DFT results

Ag2Y6S (#14); DFT-r2SCAN; Fermi-level DOS projected onto Y 4d orbitals (per eV per Y atom) 0.95; Fermi-level DOS projected onto Ag 4d orbitals (per eV per Ag atom) 0.049; Fermi-level DOS projected onto S 3p orbitals (per eV per S atom) 0.032
Pt3Ca2Si (#166); DFT-r2SCAN; Fermi-level DOS projected onto Ca 3d orbitals (per eV per Ca atom) 0.33; Fermi-level DOS projected onto Pt 5d orbitals (per eV per Pt atom) 0.23; Fermi-level DOS projected onto Si 3p orbitals (per eV per Si atom) 0.44